Calculated properties

At the rev-vdW-DF2//r2SCAN+rVV10 level, the reaction F* + MoOCl4 → Cl* + MoOFCl3 on TiN(111), with a full layer of F in the places of the next N (0.93 nm² cell) (remark: not checked against measurements; a structure isn't fully relaxed; other bonds change too; the product isn't quite the equation's) shows a reaction energy including product desorption, relative to the separated reactants of 3.00 eV. At the optB88-vdW//r2SCAN+rVV10 level, the reaction Ru(EtCp)2 → C14H17Ru* + H* (by C-H scission; Ru(EtCp)2 = bis(ethylcyclopentadienyl)ruthenium) at a full inhibitor layer of 1-hexene (bound by BuCHCH2 → C6H11* + ½ H2; 4.4 per nm²), less one molecule per cell, on bare Ru(0001) surface (supercell area of 1.57 nm²) (remark: not checked against measurements) shows a final-state energy with products adsorbed, relative to reactants at infinite separation of -0.93 eV. According to HSE06-D3(BJ)//r2SCAN+rVV10, the reaction O-H* + MoO2Cl2 → O-MoO2Cl* + HCl at a full inhibitor layer of octylphosphonic acid (bound by OctPO3H2 → OctPO3H2*; 4.5 per nm²) on a-Al2O3 with a surface OH coverage of 7.2 per nm² (supercell area of 1.11 nm²) (remark: not checked against measurements; one patch of a glass that a learned potential made; the reference layer relaxed to a lower form; the slab has a lower form) has a reaction energy including product desorption, relative to the separated reactants of 2.05 eV. According to rev-vdW-DF2//r2SCAN+rVV10, the reaction C2H3O2* + H2O → AcOH + OH* at a full inhibitor layer of acetic acid (bound by AcOH + OH* → C2H3O2* + H2O; 4.1 per nm²) on OH-terminated a-MoO3 (4.1 OH/nm²) as a model for molybdenum native oxide (supercell area of 1.46 nm²) (remark: r2SCAN+rVV10 missed its lab check on layers' densities and losses; one patch of a glass that a learned potential made) has a reaction energy including product desorption, relative to the separated reactants of -0.43 eV. According to rev-vdW-DF2//r2SCAN+rVV10, the reaction Ru(tmm)(CO)3 → C7H5O3Ru* + H* (by C-H scission; Ru(tmm)(CO)3 = tricarbonyl(trimethylenemethane)ruthenium) on bare Rh(111) (0.99 nm² cell) (remark: not checked against measurements; its electronic state is in doubt; other bonds change too; r2SCAN+rVV10's magnetism here may be an artefact) has an adsorbed-product state energy with respect to the isolated reactants (with annealing of the surface) of -3.52 eV. According to optB88-vdW//r2SCAN+rVV10, the reaction [O]* + MoO2Cl2 → Cl* + [O]MoO2Cl* at a full inhibitor layer of butanoic acid (bound by nPrCOOH → C4H7O* + O* + ½ H2; 3.9 per nm²) on bare Mo(110) surface (supercell area of 1.54 nm²) (remark: not checked against measurements; what leaves is a radical) has a reaction energy including product desorption, relative to the separated reactants of 3.24 eV. At the RPBE//r2SCAN+rVV10 level, the reaction Si(OH)(OtBu)3 → Si(OtBu)3* + OH* (Si(OH)(OtBu)3 = tris(tert-butoxy)(hydroxy)silane) on bare Cu(111) (1.48 nm² cell) (remark: not checked against measurements) shows an adsorbed-product state energy with respect to the isolated reactants (with annealing of the surface) of 2.87 eV. According to rev-vdW-DF2//r2SCAN+rVV10, the reaction O-H* + HfCl4 → O-HfCl3* + HCl on GaN(0001) with 75% of the surface Ga atoms bearing OH and 25% bearing H2O (supercell area of 1.05 nm²) (remark: not checked against measurements; other bonds change too; the polar slab has an unscreened field; the slab has a lower form) has a final-state energy with products adsorbed, relative to reactants at infinite separation of -1.71 eV, a reaction energy including product desorption, relative to the separated reactants of -1.39 eV and an energy of desorption of the volatile product of 0.31 eV.